Crystal & System & Method & Remark & Result \\
\hline
interstitial H near the HfO$_2$/GaN(0001) interface & depth 2.5 Å in GaN from interface 1 between Ga-face (0001) GaN and HfO$_2$, coordinated by 1 N at q = +1, by 3 Ga at q = -1 & DFT-HSE06 & one site in one model; a metastable level; this method missed its lab check & transition level above valence band of GaN (0/-1) 1.90 eV; transition level below conduction band of GaN (0/-1) 1.31 eV; transition level above valence band of amorphous HfO2 (0/-1) 2.98 eV; transition level below conduction band of amorphous HfO2 (0/-1) 2.58 eV \\
V_O + N near the Al$_2$SiO$_5$/GaN(0001) interface & Ga-face (0001) GaN/a-Al$_2$SiO$_5$ interface 1, 0.8 Å into the Al$_2$SiO$_5$ & DFT-HSE06 & one site in one model; this method missed its lab check & transition level above valence band of GaN (+2/0) 1.26 eV; transition level above valence band of GaN (0/-1) 2.15 eV \\
Ga vacancy near the interface of SiO$_2$ on polar GaN & d = 3.3 Å into GaN, interface 1: Ga-polar GaN(0001)/SiO$_2$ & DFT-r2SCAN & one site in one model; a metastable level in HSE06; the defect moves or rebonds away from this site; a broken-symmetry spin state; the same calculation in HSE06 missed its lab check & transition level above valence band of GaN (+2/+1) 0.16 eV \\
Ga-vacancy defect near the interface of a pseudomorphically strained Al$_{0.5}$Ga$_{0.5}$N epilayer on GaN(0001) & 3.6 Å inside GaN from its Ga-polar (0001) interface with Al$_{0.5}$Ga$_{0.5}$N (interface 1), bonded to 4 N & DFT-r2SCAN & one site in one model; the defect moves or rebonds away from this site; the same calculation in HSE06 missed its lab check & transition level above valence band of GaN (+3/0) 0.11 eV \\